[r2SCAN on HSE06 geometries] alpha-quartz SiO2 (P3221), Mg on Si's site next to interstitial Na, charge 0, spin 1/2, about C1 symmetry, nucleus: Na with 6 O at 2.19 to 2.46 Å, part of the defect, 2.46 Å from the atom with the most spin (remark: the isotropic part lacks core polarization): ²³Na isotropic hyperfine coupling constant = -2.57 MHz, ²³Na axial hyperfine parameter b (with A∥ = a + 2b) = 0.57 MHz
[PBEsol on HSE06 geometries] carbon (Fd-3m, No. 227), substitutional Na, charge 0, spin 3/2, about Td symmetry, nucleus: Na with 12 C at 1.90 to 2.57 Å, part of the defect, 1.9 Å from the atom with the most spin (remark: the isotropic part lacks core polarization): ²³Na isotropic hyperfine coupling constant = -15.3 MHz, ²³Na axial hyperfine parameter b (with A∥ = a + 2b) = 0.00 MHz